First-principles data

compound & case & method & remark & Hf 4f BE shift vs. the mean BE inside defect-free m-HfO2 [eV] \\
\hline
m-HfO2(001)/a-SiO2 heterostructure & Hf atom (bonded to 5 O at 2.00 to 2.63 Å and 1 Hf at 3.24 Å; 1.7 Å from the defect's centre; 1.1 Å into the monoclinic HfO2 from the interface) at an O vacancy (charge 0; 0.7 Å into the monoclinic HfO2 from the interface) in a stack & r2SCAN ΔSCF on HSE06 geometries & atoms' shifts narrowly missed their lab check; one small model of the interface; the frozen core made Hf's shifts 21% too large in test molecules & -0.69 \\